NbWSe2Te2 [P3m1] | rev-vdW-DF2 | density of states within about 0.4 eV of the Fermi level 0.467 states/eV per atom
TiN [I4/mmm] | GGA-PBE | density of states within about 0.4 eV of the Fermi level 0.428 states/eV per atom | Drude plasma energy (mean over directions) 7.656 eV | Drude plasma energy (in the basal plane) 7.655 eV | Drude plasma energy (along c) 7.656 eV | resistivity times mean free path, ρλ (mean over directions) 6.035 10⁻¹⁶ Ω m² | resistivity times mean free path, ρλ (in the basal plane) 6.033 10⁻¹⁶ Ω m² [lab value: TiN (Fm-3m): plasma energy 7 eV]
α-MoB2 [P6/mmm], C substituting for B, 1 in 16 | GGA-PBEsol | density of states within about 0.4 eV of the Fermi level 0.460 states/eV per atom
Si4Ge3C [P-43m, no. 215], Bi-for-Ge substitution (Bi_{Ge}), 1-in-24 replacement | PBE+D3(BJ) | density of states within about 0.4 eV of the Fermi level 0.115 states/eV per atom
HfNbCN [R3m], neutral O interstitial, 28-atom cell | GGA-PBEsol | density of states within about 0.4 eV of the Fermi level 0.296 states/eV per atom
HfNbSeSTe2, Bi substituting for Se in a sheet, 1 in 6 | GGA-PBEsol | density of states within about 0.4 eV of the Fermi level 0.477 states/eV per atom
Co3Ni4Cu3 [P3m1, no. 156], Pd-for-Ni substitution (Pd_{Ni}) (site 3 of 4), with 25% palladium | AM05 | density of states within about 0.4 eV of the Fermi level 0.946 states/eV per atom | spin polarisation near the Fermi level -46.42 % | net spin moment of the cell 6.551 μB | largest spin moment on one atom 1.755 μB
LiMgPtSn [F-43m, no. 216], Zn-for-Mg substitution (Zn_{Mg}), 1-in-8 replacement | GGA-PBEsol | density of states within about 0.4 eV of the Fermi level 0.255 states/eV per atom
Ba2TiRuO6 [Fm-3m, no. 225], Ta-for-Ti substitution (Ta_{Ti}), 1-in-4 replacement | BLYP | density of states within about 0.4 eV of the Fermi level 0.322 states/eV per atom | spin polarisation near the Fermi level -53.10 % | net spin moment of the cell 6.872 μB | largest spin moment on one atom 1.115 μB
Ti3W3C5 [Cm, no. 8], neutral C vacancy defect (Vac_{C}) (site 2 of 3), 33-atom supercell | LDA | density of states within about 0.4 eV of the Fermi level 0.371 states/eV per atom
CaB3C3 [R3m], Ce substituting for Ca, 1 in 4 | GGA-PBEsol | density of states within about 0.4 eV of the Fermi level 0.300 states/eV per atom
TiMoSe4 [P-6m2], Bi substituting for Mo, 1 in 4 | PBE+D3(BJ) | density of states within about 0.4 eV of the Fermi level 0.565 states/eV per atom
Ta4NbC5 [R-3m, no. 166], neutral Nb vacancy defect (Vac_{Nb}), 40-atom supercell | r²SCAN | density of states within about 0.4 eV of the Fermi level 0.282 states/eV per atom
TiMoSSe3 [P3m1, no. 156] | vdW-DF-cx | density of states within about 0.4 eV of the Fermi level 0.259 states/eV per atom
cubic Laves phase ZrNi2, Ag-for-Ni substitution (Ag_{Ni}), 1-in-16 replacement | GGA-PBEsol | density of states within about 0.4 eV of the Fermi level 1.033 states/eV per atom
ZrTiHf2C2N2 [P4/mmm], neutral C vacancy, 32-atom cell | r²SCAN | density of states within about 0.4 eV of the Fermi level 0.286 states/eV per atom
ZrWC [P3m1, no. 156], Y-for-Zr substitution (Y_{Zr}), 1-in-9 replacement | GGA-PBE | density of states within about 0.4 eV of the Fermi level 0.619 states/eV per atom
Li3Mg2 [P3m1, no. 156], Cu-for-Li substitution (Cu_{Li}) (site 2 of 6), 1-in-24 replacement | GGA-PBEsol | density of states within about 0.4 eV of the Fermi level 0.441 states/eV per atom
NbMoSSe3 [P3m1, no. 156] | SCAN (remark: doubtful) | density of states within about 0.4 eV of the Fermi level 0.357 states/eV per atom
NbTi3O8 [Cmmm, no. 65], neutral O vacancy defect (Vac_{O}) (site 3 of 3), 24-atom supercell | GFN1-xTB (tight binding) | density of states within about 0.4 eV of the Fermi level 0.661 states/eV per atom
C15 MgZn2, Ti-for-Mg substitution (Ti_{Mg}), 1-in-8 replacement | r²SCAN | density of states within about 0.4 eV of the Fermi level 0.310 states/eV per atom
Hf2TiCN2 [P3m1], neutral Hf vacancy (next to 6 N), 24-atom cell | GGA-PBE | density of states within about 0.4 eV of the Fermi level 0.193 states/eV per atom
Ta5NbC6 [P2/m, no. 10], Hf-for-Ta substitution (Hf_{Ta}) (site 3 of 3), 1-in-10 replacement | GGA-PBE | density of states within about 0.4 eV of the Fermi level 0.315 states/eV per atom
Al3InN2As2 [P3m1, no. 156] | GGA-PBE | density of states within about 0.4 eV of the Fermi level 0.103 states/eV per atom